First-principles data

r2SCAN meta-GGA gives Ti4RuGe (space group P1) a formation energy from the elements of -0.5 eV atom⁻¹. r2SCAN+rVV10 predicts that FeTe (space group C2/m, no. 12) has a formation energy from the elements of -0.1 eV atom⁻¹. r2SCAN meta-GGA predicts that AcS₂ (space group P2₁/c, no. 14) has a formation energy from the elements of -2.2 eV atom⁻¹. r2SCAN+rVV10 gives YSnVS5 (space group C2/m) a formation energy from the elements of -1.3 eV atom⁻¹. r2SCAN meta-GGA predicts that KTl₃Co₈S₈ (space group P4/mmm, no. 123) has a formation energy from the elements of -0.5 eV atom⁻¹. r2SCAN+rVV10 gives GaNbTe₃ (space group P3̄, no. 147) a formation energy from the elements of -0.5 eV atom⁻¹. r2SCAN+rVV10 predicts that Mn₇As₃ (space group I4/mmm, no. 139) has a formation energy from the elements of -0.3 eV atom⁻¹. r2SCAN meta-GGA predicts that Zr₂Fe (space group I4/mmm, no. 139) has a formation energy from the elements of 0.0 eV atom⁻¹. r2SCAN+U predicts that Ni₃NbO₆ (space group C2/c, no. 15) has a formation energy from the elements of -1.8 eV atom⁻¹. r2SCAN meta-GGA predicts that V₅Mn₂Zn₃ (space group C2/m, no. 12) (nonmagnetic calculation) has a formation energy from the elements of 0.1 eV atom⁻¹. r2SCAN meta-GGA predicts that Mn₃Ga (space group I4/mmm, no. 139) has a formation energy from the elements of -0.2 eV atom⁻¹. HSE06 hybrid DFT gives strontium vanadate fluorapatite (Sr₅V₃O₁₂F) a formation energy from the elements of -3.1 eV atom⁻¹. r2SCAN meta-GGA gives UNb₃ (space group P2/m, no. 10) a formation energy from the elements of 0.0 eV atom⁻¹. r2SCAN+rVV10 gives Hg3Cd4Te6I2 (space group P3m1) a formation energy from the elements of -0.4 eV atom⁻¹. r2SCAN+rVV10 gives LaSbTe₃ (space group Pnma, no. 62) a formation energy from the elements of -1.0 eV atom⁻¹. r2SCAN+rVV10 predicts that Mn₃AlAs₃ (space group Cm, no. 8) has a formation energy from the elements of -0.4 eV atom⁻¹.